First-principles data

When the point defect Cl_Br in trigonal CsScMnBr6 in P312 (Cl doping level: 16.7%) is calculated with PBEsol+DMFT, the largest screened d-shell local moment in the paramagnetic phase is 4.874 μB and the largest unscreened (instantaneous) d-shell local moment is 4.887 μB.

We ran PBEsol+DMFT on the (110) surface plane of tetragonal CrCo4 in I4/m (slab thickness = 3.9 Å) and found that its largest screened d-shell local moment in the paramagnetic phase is 1.080 μB, its largest unscreened (instantaneous) d-shell local moment is 2.336 μB and its effective mass enhancement is 2.501.

We ran PBEsol+DMFT on As substituting for Ni (site 2 of 2) in α-NiMoO4 in C2/m (1 in 4) and found that its largest screened d-shell local moment in the paramagnetic phase is 1.856 μB and its largest unscreened (instantaneous) d-shell local moment is 1.907 μB.

We ran PBEsol+DMFT on Bi substituting for Ta in NiTa2O6 in P42/mnm (1 in 8) and found that its largest screened d-shell local moment in the paramagnetic phase is 1.859 μB and its largest unscreened (instantaneous) d-shell local moment is 1.901 μB.

When the point defect Hg_Ga in cubic Ti3Ga2O in P4_132 (1 of 8 replaced) is calculated with PBEsol+DMFT, the largest screened d-shell local moment in the paramagnetic phase is 0.146 μB and the largest unscreened (instantaneous) d-shell local moment is 1.604 μB.

When the (100) surface plane of tetragonal FePd8 in I4/mmm (slab thickness = 8.2 Å) is calculated with PBEsol+DMFT, the largest screened d-shell local moment in the paramagnetic phase is 3.130 μB and the largest unscreened (instantaneous) d-shell local moment is 3.217 μB.

When trigonal CdCo2F6 in P-31m is calculated with PBEsol+DMFT, the largest screened d-shell local moment in the paramagnetic phase is 2.928 μB and the largest unscreened (instantaneous) d-shell local moment is 2.940 μB.

We ran PBEsol+DMFT on the (110) surface of TiPd in P4/mmm (9.9 Å film) and found that its largest screened d-shell local moment in the paramagnetic phase is 0.717 μB, its largest unscreened (instantaneous) d-shell local moment is 1.786 μB and its effective mass enhancement is 1.516.

When CaNi2In2 in C2/m is calculated with PBEsol+DMFT, the largest screened d-shell local moment in the paramagnetic phase is 0.079 μB, the largest unscreened (instantaneous) d-shell local moment is 0.947 μB and the effective mass enhancement is 1.282.

We ran PBEsol+DMFT on Al substituting for In in Y6FeIn2 in P-62m (1 in 6) and found that its largest screened d-shell local moment in the paramagnetic phase is 0.546 μB and its largest unscreened (instantaneous) d-shell local moment is 1.953 μB.

We ran PBEsol+DMFT on cubic VSb3Rh12 in Im-3m and found that its largest screened d-shell local moment in the paramagnetic phase is 0.043 μB, its largest unscreened (instantaneous) d-shell local moment is 1.822 μB and its effective mass enhancement is 1.161.

We ran PBEsol+DMFT on a two-dimensional crystal of monoclinic NbMo2Se6 in Cm (1 ML) and found that its largest screened d-shell local moment in the paramagnetic phase is 0.239 μB, its largest unscreened (instantaneous) d-shell local moment is 1.775 μB and its effective mass enhancement is 1.160.

When tetragonal Fe4MnSi7 in I4/mmm (middle one of the dopant pairs) is calculated with PBEsol+DMFT, the largest screened d-shell local moment in the paramagnetic phase is 3.308 μB and the largest unscreened (instantaneous) d-shell local moment is 3.509 μB.

We ran PBEsol+DMFT on the neutral point defect Al_Pt in tetragonal CoPt2Al in P4/mmm (32-atom simulation cell) and found that its largest screened d-shell local moment in the paramagnetic phase is 1.166 μB and its largest unscreened (instantaneous) d-shell local moment is 1.696 μB.

When the (110) surface of TiWMoAl in F-43m (4.4 Å film) is calculated with PBEsol+DMFT, the largest screened d-shell local moment in the paramagnetic phase is 0.127 μB, the largest unscreened (instantaneous) d-shell local moment is 1.740 μB and the effective mass enhancement is 1.077.

We ran PBEsol+DMFT on the (001) surface of K2VBr6 in C2/m (5.9 Å film) and found that its largest screened d-shell local moment in the paramagnetic phase is 1.130 μB and its largest unscreened (instantaneous) d-shell local moment is 1.743 μB.